{"formula": "cubic YB₆ (yttrium hexaboride)", "sg": "No. 221", "case": "(110) in-plane biaxial strain of -2%", "xc": "MVS", "electronic DOS in a window of about ±0.2 eV centered on the Fermi energy [states/eV per atom]": 0.112}
{"formula": "rhombohedral Ge₅Pb₃", "sg": "No. 160", "xc": "GGA-PBEsol", "electronic DOS in a window of about ±0.2 eV centered on the Fermi energy [states/eV per atom]": 0.371}
{"formula": "hexagonal GeRu₃Si₂Ta₃", "sg": "No. 189", "case": "lattice fixed to that of Hf₃Ru₃GeSi₂", "xc": "r²SCAN", "electronic DOS in a window of about ±0.2 eV centered on the Fermi energy [states/eV per atom]": 0.952}
{"formula": "monoclinic HgSnTe₄Zn₂", "sg": "No. 12", "xc": "GGA-PBEsol", "electronic DOS in a window of about ±0.2 eV centered on the Fermi energy [states/eV per atom]": 0.241}
{"formula": "cubic CdPt₄U", "sg": "No. 216", "xc": "r²SCAN", "remark": "not the ground state", "electronic DOS in a window of about ±0.2 eV centered on the Fermi energy [states/eV per atom]": 1.279, "electron spin polarization in an energy window around E_F [%]": 73.85, "highest spin magnetic moment among all atomic sites [μ_B]": 2.225}
{"formula": "orthorhombic Ni₃Se₂ (nickel subselenide)", "sg": "No. 63", "xc": "GGA-PBEsol", "electronic DOS in a window of about ±0.2 eV centered on the Fermi energy [states/eV per atom]": 0.793}
{"formula": "PdCu4Ni2", "sg": "P-1", "xc": "GGA-PBEsol", "electronic DOS in a window of about ±0.2 eV centered on the Fermi energy [states/eV per atom]": 0.757, "Voigt–Reuss–Hill shear modulus [GPa]": 67.50, "Young's modulus (Voigt–Reuss–Hill average) [GPa]": 181.1, "ν_H": 0.342, "aggregate compressional wave velocity V_P [km/s]": 5.342, "polycrystalline transverse sound velocity [km/s]": 2.619}
{"formula": "monoclinic Ga₄Y₅", "sg": "No. 12", "xc": "HSE", "electronic DOS in a window of about ±0.2 eV centered on the Fermi energy [states/eV per atom]": 0.503}
{"formula": "hexagonal AuBa₂CuP₂", "sg": "No. 187", "case": "at a pressure of 6 GPa", "xc": "HSE", "electronic DOS in a window of about ±0.2 eV centered on the Fermi energy [states/eV per atom]": 0.086}
{"formula": "delafossite CoO₂Pt", "case": "+1.5% strain applied along the [0001] axis", "xc": "r²SCAN", "electronic DOS in a window of about ±0.2 eV centered on the Fermi energy [states/eV per atom]": 0.165, "mean carrier speed at the Fermi energy [10⁵ m/s]": 6.209, "strain energy per atom [meV/atom]": 4.317, "σ (uniaxial, tension positive) [GPa]": 8.925}
{"formula": "Zr2Sn", "sg": "P63/mmc", "xc": "r²SCAN", "electronic DOS in a window of about ±0.2 eV centered on the Fermi energy [states/eV per atom]": 0.361, "Voigt–Reuss–Hill shear modulus [GPa]": 59.93, "Young's modulus (Voigt–Reuss–Hill average) [GPa]": 152.7, "second-order elastic constant C11 [GPa]": 203.0, "second-order elastic constant C12 [GPa]": 88.27, "second-order elastic constant C13 [GPa]": 50.73}
{"formula": "Pu2O3", "sg": "P-3m1", "xc": "GGA-PBEsol", "remark": "doubtful", "electronic DOS in a window of about ±0.2 eV centered on the Fermi energy [states/eV per atom]": 1.914, "electron spin polarization in an energy window around E_F [%]": 100}
{"formula": "MnNi7", "sg": "P-6m2", "xc": "r²SCAN", "electronic DOS in a window of about ±0.2 eV centered on the Fermi energy [states/eV per atom]": 1.114, "electron spin polarization in an energy window around E_F [%]": -73.60, "highest spin magnetic moment among all atomic sites [μ_B]": 3.650}
{"formula": "tetragonal AuPd₃Y₂", "sg": "No. 99", "case": "+1.5% strain along [100], no Poisson relaxation", "xc": "BLYP", "remark": "doubtful", "electronic DOS in a window of about ±0.2 eV centered on the Fermi energy [states/eV per atom]": 0.403}
{"formula": "orthorhombic Cd₅Cu", "sg": "No. 65", "case": "at a pressure of 4 GPa", "xc": "GGA-PBEsol", "electronic DOS in a window of about ±0.2 eV centered on the Fermi energy [states/eV per atom]": 0.334}
{"formula": "cubic Co₃CrS₄", "sg": "No. 215", "case": "(001) in-plane biaxial strain of +2%", "xc": "optB88-vdW", "remark": "doubtful: the average over energy may be far from the value at the Fermi level itself, and can even change the other way", "electronic DOS in a window of about ±0.2 eV centered on the Fermi energy [states/eV per atom]": 0.964}